DFT results

Compound, Space group, Functional, Result
rhombohedral Br1 Ca1 P1 Zn1, No. 166, r2SCAN+rVV10, effective mass of electrons in the (001) plane 0.20 mₑ; electron effective mass along c 14 mₑ
monoclinic O4 P1 Pb1 Rb1, No. 11, r2SCAN, electron effective mass m_e* along the a direction 0.51 mₑ; m_e* along b 0.64 mₑ
trigonal Ba3 Cu2 Mg2 P4, No. 164, r2SCAN, effective mass of electrons in the (001) plane 0.54 mₑ; electron effective mass along c 5.8 mₑ
triclinic C₁₁H₁₁Cl₂N₃O₃, No. 2, r2SCAN+rVV10, effective mass of electrons at an angle of 8° to the crystallographic a axis 2.9 mₑ; effective mass of electrons at an angle of 5° to the crystallographic b axis 15 mₑ